First-principles data

Ba7LaRh3 (R3m, #160) was studied in r²SCAN+rVV10, where its enthalpy of formation equals -0.25 eV per atom. Selenium on the cadmium site in CdZn3Se4 (P-4m2, #115) was studied in r²SCAN+rVV10 with HSE06 band edges, where its double donor level (+/2+) above Ev equals 0.03 eV, its double donor level (+/2+) below Ec equals 2.07 eV, its donor level (0/+) above Ev equals 0.48 eV, its donor level (0/+) below Ec equals 1.63 eV, its acceptor level (-/0) above Ev equals 1.61 eV and its acceptor level (-/0) below Ec equals 0.49 eV.